First-principles data

dangling bond of N3≡Ga• type near the Si$_{3}$N$_{4}$ interface with both polar faces of Al$_{0.25}$Ga$_{0.75}$N, 0.6 Å into the Al0.25Ga0.75N from interface 1, the metal face, (0001), of Al0.25Ga0.75N against Si3N4, total charge 0, reaction: Ga-H → bare Ga + H on a nearby anion / RPBE + transition-state theory with a kT/h prefactor (remark: one path at one site in one model; a route with other bond changes is lower; not checked against measurements) / log10 of the forward rate constant (s⁻¹) from the ZPE-corrected barrier at 125 °C -17.9 / log10 of the forward rate constant (s⁻¹) from the ZPE-corrected barrier at 400 °C -5.1
interfacial As dangling bond (two Ga and one As back-bond) in Al$_{2}$O$_{3}$ on As-terminated GaAs(001), 1.6 Å into the GaAs from interface 2, the lower As-terminated (001) face of GaAs against Al2O3, total charge +1, reaction: As-H + H in a bond of the channel → bare As + H2 / r²SCAN + transition-state theory with a kT/h prefactor (remark: one path at one site in one model; a route with other bond changes is lower; the bonds that change differ from those named; an end point may not be fully relaxed; not checked against measurements) / log10 of the forward rate constant (s⁻¹) from the ZPE-corrected barrier at 125 °C -10.8 / log10 of the forward rate constant (s⁻¹) from the ZPE-corrected barrier at 400 °C -0.9
a Ga dangling bond (backed by three N) near the interface of Al2O3 on Al0.25Ga0.75N(0001), 0.9 Å into the Al0.25Ga0.75N from interface 1, the Ga face, (0001), of Al0.25Ga0.75N against Al2O3, total charge 0, reaction: Ga-H + NH3 → Ga-NH2 + H2 / r²SCAN + transition-state theory with a kT/h prefactor (remark: one path at one site in one model; an end point may not be fully relaxed; not checked against measurements) / log10 of the forward rate constant (s⁻¹) from the ZPE-corrected barrier at 125 °C 5.7 / log10 of the forward rate constant (s⁻¹) from the ZPE-corrected barrier at 400 °C 8.8 / zero-point-corrected log10 of the reverse reaction rate in s⁻¹ at 125 °C 4.3 / zero-point-corrected log10 of the reverse reaction rate in s⁻¹ at 400 °C 8.1
oxygen vacancy (V_O) close to the interface between amorphous La$_{2}$O$_{3}$ and amorphous SiO$_{2}$, 5.9 Å into the amorphous SiO2 from interface 1, total charge 0, reaction: Si-Si + HF → Si-F + H-Si / r²SCAN + transition-state theory with a kT/h prefactor (remark: one path at one site in one model; an end point may not be fully relaxed; not checked against measurements) / log10 of the forward rate constant (s⁻¹) from the ZPE-corrected barrier at 125 °C 2.7 / log10 of the forward rate constant (s⁻¹) from the ZPE-corrected barrier at 400 °C 7.1 / zero-point-corrected log10 of the reverse reaction rate in s⁻¹ at 125 °C -21.2 / zero-point-corrected log10 of the reverse reaction rate in s⁻¹ at 400 °C -7.0
an O vacancy near the interface of HfO2/SiO2 on Si0.5Ge0.5(001) strained to Si, 0.3 Å into the Si0.5Ge0.5 from interface 1, the upper (001) face of Si0.5Ge0.5 against SiO2, total charge 0, reaction: Si-Si + HF → Si-F + H-Si / HISS + transition-state theory with a kT/h prefactor (remark: one path at one site in one model; an end point may not be fully relaxed; more than one step, with one saddle converged; not checked against measurements) / log10 of the forward rate constant (s⁻¹) from the ZPE-corrected barrier at 125 °C -0.5 / log10 of the forward rate constant (s⁻¹) from the ZPE-corrected barrier at 400 °C 5.2 / zero-point-corrected log10 of the reverse reaction rate in s⁻¹ at 125 °C -10.9 / zero-point-corrected log10 of the reverse reaction rate in s⁻¹ at 400 °C -0.9
near-interface C dangling bond (C_3 back-bonds) at SiO$_{2}$/diamond(111), 0.7 Å into the diamond from interface 2, total charge 0, reaction: C• + H2 → C-H + H / r²SCAN+rVV10 + transition-state theory with a kT/h prefactor (remark: one path at one site in one model; not checked against measurements) / log10 of the forward rate constant (s⁻¹) from the ZPE-corrected barrier at 125 °C 8.0 / log10 of the forward rate constant (s⁻¹) from the ZPE-corrected barrier at 400 °C 10.2 / zero-point-corrected log10 of the reverse reaction rate in s⁻¹ at 125 °C 8.2 / zero-point-corrected log10 of the reverse reaction rate in s⁻¹ at 400 °C 10.4
silicon dangling bond with two O back-bonds and one Si back-bond near the SiO$_{2}$/Si(111) interface, 1.4 Å into the amorphous SiO2 from interface 1, total charge +1, reaction: Si-H + H in a bond of the channel → bare Si + H2 / r²SCAN + transition-state theory with a kT/h prefactor (remark: one path at one site in one model; the reactants have a lower arrangement; the same calculation in HSE06 missed its lab check) / log10 of the forward rate constant (s⁻¹) from the ZPE-corrected barrier at 125 °C -0.4 / log10 of the forward rate constant (s⁻¹) from the ZPE-corrected barrier at 400 °C 5.3
missing oxygen atom near the interface of o-HfO$_{2}$(100) on a-SiO$_{2}$, 1.8 Å into the orthorhombic HfO2 from interface 1, total charge +1, reaction: H in the O vacancy → the vacancy + H on a nearby anion / r²SCAN + transition-state theory with a kT/h prefactor (remark: one path at one site in one model; not checked against measurements) / log10 of the forward rate constant (s⁻¹) from the ZPE-corrected barrier at 125 °C -27.2 / log10 of the forward rate constant (s⁻¹) from the ZPE-corrected barrier at 400 °C -10.6
a regular O atom near the interface of SiO2 on Si0.5Ge0.5(001) strained to Si, 0.5 Å into the amorphous SiO2 from interface 1, total charge +1, reaction: H in a bond of the channel → H on the interface's O / HSE06 + transition-state theory with a kT/h prefactor (remark: one path at one site in one model; the reactants have a lower arrangement; not checked against measurements) / log10 of the forward rate constant (s⁻¹) from the ZPE-corrected barrier at 125 °C -4.5 / log10 of the forward rate constant (s⁻¹) from the ZPE-corrected barrier at 400 °C 2.8
dangling bond of Ge3≡Ge• type near the Ge(001)/Al$_{2}$O$_{3}$ interface, 0.6 Å into the Ge from interface 2, the lower (001) face of Ge against Al2O3, total charge -1, reaction: Ge-H + H in a bond of the channel → bare Ge + H2 / HSE06 + transition-state theory with a kT/h prefactor (remark: one path at one site in one model; the bonds that change differ from those named; not checked against measurements) / log10 of the forward rate constant (s⁻¹) from the ZPE-corrected barrier at 125 °C 6.1 / log10 of the forward rate constant (s⁻¹) from the ZPE-corrected barrier at 400 °C 9.1
regular Hf-O bond near the interface of amorphous-Al$_{2}$O$_{3}$-supported orthorhombic Hf$_{0.5}$Zr$_{0.5}$O$_{2}$(100), 0.0 Å into the amorphous Al2O3 from interface 1, total charge 0, reaction: among the atoms of Hf-O + H2O, a step that breaks Al-O, Al-O, Al-O and O-H and forms Zr-O, Hf-O, Al-O, Al-O, Al-O and O-H / r²SCAN+rVV10 + transition-state theory with a kT/h prefactor (remark: one path at one site in one model; a more direct path may be much lower; not checked against measurements) / log10 of the forward rate constant (s⁻¹) from the ZPE-corrected barrier at 125 °C -1.7 / log10 of the forward rate constant (s⁻¹) from the ZPE-corrected barrier at 400 °C 4.5 / zero-point-corrected log10 of the reverse reaction rate in s⁻¹ at 125 °C -0.7 / zero-point-corrected log10 of the reverse reaction rate in s⁻¹ at 400 °C 5.1
an O vacancy near the interface of amorphous Hf0.5Zr0.5O2 on amorphous SiO2, 0.8 Å into the amorphous SiO2 from interface 1, total charge +1, reaction: H in the O vacancy → the vacancy + H on a nearby anion / r²SCAN + transition-state theory with a kT/h prefactor (remark: one path at one site in one model; not checked against measurements) / log10 of the forward rate constant (s⁻¹) from the ZPE-corrected barrier at 125 °C -0.1 / log10 of the forward rate constant (s⁻¹) from the ZPE-corrected barrier at 400 °C 5.5 / zero-point-corrected log10 of the reverse reaction rate in s⁻¹ at 125 °C -7.0 / zero-point-corrected log10 of the reverse reaction rate in s⁻¹ at 400 °C 1.4